First-principles data

compound; system; theory; remark; log10 of the uptake rate ratio of Ru(0001) to SiO2 at 150 °C
bare ruthenium(0001) versus amorphous SiO2, OH coverage 4.1 nm⁻²; "initial uptake of bis(ethylcyclopentadienyl)ruthenium after the inhibitor acetic acid (100 Pa; a full layer wherever it stays), partial pressure of the precursor: 10 Pa"; transition-state theory on rev-vdW-DF2//r²SCAN+rVV10 (no better than guessing on published processes); "this method missed its lab check on sticking probabilities; first steps on ideal surfaces, not a film's selectivity; one patch of a glass that a learned potential made; the slab has a lower form; this approach missed its lab check on selectivity; uptake on Ru(0001) is rough"; -10.6